DFT results

formula & case & theory & remark & result \\
\hline
an isolated pair of neutral Tl and Bi atoms & lowest electronic state found, spin-unrestricted & scalar-relativistic r²SCAN & - & number of excess majority-spin electrons at a distance of 1.1 Å 0.00; number of excess majority-spin electrons at a distance of 1.2 Å 0.00; number of excess majority-spin electrons at a distance of 1.3 Å 0.00; number of excess majority-spin electrons at a distance of 1.4 Å 0.00; number of excess majority-spin electrons at a distance of 1.5 Å 0.00; number of excess majority-spin electrons at a distance of 1.6 Å 0.00 \\
two-atom system of uncharged Mg and Hf in free space & lowest electronic state found, spin-unrestricted & scalar-relativistic MP2 & unlike r2SCAN's & number of excess majority-spin electrons at a distance of 0.3 Å 0.00; number of excess majority-spin electrons at a distance of 0.6 Å 0.00; number of excess majority-spin electrons at a distance of 1.4 Å 0.00; number of excess majority-spin electrons at a distance of 1.8 Å 0.00; number of excess majority-spin electrons at a distance of 2.2 Å 2 \\
two-atom system of uncharged Nb and La in free space & lowest electronic state found, spin-unrestricted & scalar-relativistic CCSD(T) & unlike r2SCAN's & number of excess majority-spin electrons at a distance of 1.2 Å 0.00; number of excess majority-spin electrons at a distance of 1.4 Å 2; number of excess majority-spin electrons at a distance of 1.5 Å 2; number of excess majority-spin electrons at a distance of 1.6 Å 2; number of excess majority-spin electrons at a distance of 1.8 Å 2 \\
an isolated pair of neutral Ge and Ru atoms & lowest electronic state found, spin-unrestricted & scalar-relativistic r²SCAN & - & number of excess majority-spin electrons at a distance of 0.8 Å 0.00; number of excess majority-spin electrons at a distance of 0.9 Å 0.00; number of excess majority-spin electrons at a distance of 1 Å 0.00; number of excess majority-spin electrons at a distance of 1.1 Å 0.00; number of excess majority-spin electrons at a distance of 1.2 Å 0.00; number of excess majority-spin electrons at a distance of 1.3 Å 0.00 \\
an isolated pair of neutral Ge and In atoms & lowest electronic state found, spin-unrestricted & scalar-relativistic PBE0 & unlike r2SCAN's & number of excess majority-spin electrons at a distance of 0.35 Å 3 \\
two-atom system of uncharged S and Ni in free space & lowest electronic state found, spin-unrestricted & scalar-relativistic MP2 & unlike r2SCAN's & number of excess majority-spin electrons at a distance of 1.4 Å 0.00; number of excess majority-spin electrons at a distance of 1.5 Å 0.00; number of excess majority-spin electrons at a distance of 1.6 Å 0.00 \\
two-atom system of uncharged Ba and W in free space & lowest electronic state found, spin-unrestricted & scalar-relativistic Hartree-Fock & unlike r2SCAN's & number of excess majority-spin electrons at a distance of 0.4 Å 2; number of excess majority-spin electrons at a distance of 0.6 Å 2; number of excess majority-spin electrons at a distance of 0.7 Å 4; number of excess majority-spin electrons at a distance of 1.2 Å 0.00; number of excess majority-spin electrons at a distance of 1.5 Å 2; number of excess majority-spin electrons at a distance of 1.6 Å 2 \\
two-atom system of uncharged P and Ba in free space & lowest electronic state found, spin-unrestricted & scalar-relativistic r²SCAN & - & number of excess majority-spin electrons at a distance of 0.35 Å 1; number of excess majority-spin electrons at a distance of 0.4 Å 1; number of excess majority-spin electrons at a distance of 0.45 Å 3; number of excess majority-spin electrons at a distance of 0.5 Å 3; number of excess majority-spin electrons at a distance of 0.6 Å 1; number of excess majority-spin electrons at a distance of 0.7 Å 3 \\
two-atom system of uncharged Ti and Cs in free space & lowest electronic state found, spin-unrestricted & scalar-relativistic r²SCAN & spin-contaminated, so the true ground state's may differ & number of excess majority-spin electrons at a distance of 0.4 Å 1 \\
two-atom system of uncharged N and Sr in free space & lowest electronic state found, spin-unrestricted & scalar-relativistic r²SCAN & - & number of excess majority-spin electrons at a distance of 0.15 Å 3; number of excess majority-spin electrons at a distance of 0.2 Å 3; number of excess majority-spin electrons at a distance of 0.25 Å 3; number of excess majority-spin electrons at a distance of 0.3 Å 1; number of excess majority-spin electrons at a distance of 0.35 Å 1; number of excess majority-spin electrons at a distance of 0.4 Å 1 \\
an isolated pair of neutral Ge and Sn atoms & lowest electronic state found, spin-unrestricted & scalar-relativistic CCSD(T) & unlike r2SCAN's & number of excess majority-spin electrons at a distance of 2 Å 0.00 \\
an isolated pair of neutral Tc and Sb atoms & lowest electronic state found, spin-unrestricted & scalar-relativistic r²SCAN & spin-contaminated, so the true ground state's may differ & number of excess majority-spin electrons at a distance of 1.4 Å 0.00; number of excess majority-spin electrons at a distance of 2.2 Å 4; number of excess majority-spin electrons at a distance of 2.4 Å 4 \\
an isolated pair of neutral Ti and Os atoms & lowest electronic state found, spin-unrestricted & scalar-relativistic ωB97M-V & unlike r2SCAN's & number of excess majority-spin electrons at a distance of 0.3 Å 2; number of excess majority-spin electrons at a distance of 0.35 Å 2 \\
two-atom system of uncharged Si and Ba in free space & lowest electronic state found, spin-unrestricted & scalar-relativistic r²SCAN & - & number of excess majority-spin electrons at a distance of 0.6 Å 2; number of excess majority-spin electrons at a distance of 0.7 Å 4; number of excess majority-spin electrons at a distance of 0.8 Å 4; number of excess majority-spin electrons at a distance of 0.9 Å 4; number of excess majority-spin electrons at a distance of 1 Å 4; number of excess majority-spin electrons at a distance of 1.1 Å 0.00 \\
two-atom system of uncharged Cr and Sr in free space & lowest electronic state found, spin-unrestricted & scalar-relativistic r²SCAN & spin-contaminated, so the true ground state's may differ & number of excess majority-spin electrons at a distance of 1.2 Å 0.00; number of excess majority-spin electrons at a distance of 1.3 Å 0.00; number of excess majority-spin electrons at a distance of 1.4 Å 0.00; number of excess majority-spin electrons at a distance of 1.5 Å 0.00; number of excess majority-spin electrons at a distance of 1.6 Å 0.00; number of excess majority-spin electrons at a distance of 2 Å 4 \\
two-atom system of uncharged Sr and Cs in free space & lowest electronic state found, spin-unrestricted & scalar-relativistic ωB97M-V & unlike r2SCAN's & number of excess majority-spin electrons at a distance of 1.5 Å 1 \\